Computed values

Task: estimate the PBE result for tetragonal CdNb$_{2}$Se$_{6}$ (#136) (in the unit cell of ZnNb$_{2}$Se$_{6}$).
Answer: average DOS within approximately ±0.4 eV of the Fermi level 0.458 states/eV per atom

Q: What does PBEsol give for tetragonal MnNi$_{2}$Sb (#123) (ordering with P4/mmm symmetry, 67% of pairs unlike)?
A: The average DOS within approximately ±0.4 eV of the Fermi level is 0.763 states/eV per atom, the spin polarization near the Fermi level is -15.99 % and the maximum site-projected spin moment is 2.601 μ_B.